We ran DFT (PBEsol) on Ca$_2$MgTl$_4$Al$_2$ (space group C2/m) (remark: doubtful: the cell and its end members may not have kept one structure) and found that its mixing energy relative to Ca$_3$Tl$_4$Al$_2$ and Mg$_3$Tl$_4$Al$_2$ in the C2/m structure is -11.86 meV atom⁻¹.